compound; space group; case; functional; remark; result
YGeTeO6; P312, No. 149; -; SOGGA11; -; formation energy per atom -1.57 eV/atom
AgIn3P2Te2; P-4m2, No. 115; -; DFT (r2SCAN); -; V/N 29.6 A^3/atom
Pd2S3; R-3, No. 148; -; PET-OMAD-S (machine-learned potential); -; bulk modulus 68 GPa
TeO3; P-421c, No. 114; under 2 GPa; r²SCAN+D3(BJ); -; calculated Eg^dir 0.802 eV
NaEuAg2Cu2Ge4; C222, No. 21; -; DFT (r2SCAN); -; lowest zone-centre optic mode frequency (negative when imaginary) 48.43 cm^-1
UNi2B2C; I4/mmm; -; N12; -; V/N 10.4 A^3/atom
Pd9Ni2Au; P4/mmm, No. 123; -; mBEEF; -; "density of states within about 0.4 eV of the Fermi energy 1.058 states/eV per atom; spin polarisation of the electronic states near the Fermi level -43.96 %; max. atomic spin moment ms 1.098 μ_B"
CrFePt6; P4/mmm, No. 123; (110)-plane biaxial strain: -1.6%; MACE-MPA-0 (machine-learned potential); -; V/N 14.8 A^3/atom
Ac2HfN2Se2; I4/mmm, No. 139; -; SevenNet-0 (machine-learned potential); -; bulk modulus 102 GPa
Zn3STe2; P3m1, No. 156; -; hybrid DFT (HSE06); -; calculated band gap 1.28 eV
MgLi2SiS4; I-42m; -; DFT-PBEsol; doubtful; electron effective mass m* 0.53 m0
AuGeSb; F-43m, No. 216; -; optB88-vdW; -; "elastic tensor component C44 7.43 GPa; ν (Hill average) 0.424; isotropic aggregate VP 3.094 km s⁻¹; isotropic aggregate VS 1.125 km s⁻¹; θD from elastic constants 130.3 K"
Ta2VSiC4; P3m1, No. 156; -; DFT (r2SCAN); -; V/N 12.6 A^3/atom
V2ReS6; Cm, No. 8; uniaxial strain ∥ [010]: -1.5%; rVV10; -; "density of states within about 0.2 eV of the Fermi energy 0.467 states/eV per atom; strain energy per atom 2.321 meV atom⁻¹; σ (uniaxial, tension positive) -2.795 GPa"
Zn2Ge2AsP2Sb; P1, No. 1; -; PET-MAD-S 1.6 (machine-learned potential); -; V/N 22.5 A^3/atom
TiNb5Al2; P-4m2, No. 115; -; SevenNet-l3i5 (machine-learned potential); -; "elastic tensor component C44 49.00 GPa; ν (Hill average) 0.337; isotropic aggregate VP 5.640 km s⁻¹; isotropic aggregate VS 2.799 km s⁻¹; θD from elastic constants 360.1 K"